Computed values

Task: estimate the r²SCAN result for tetragonal Hf3NbO8 (P-4m2, No. 115).
Answer: calculated E_gap 0.00 eV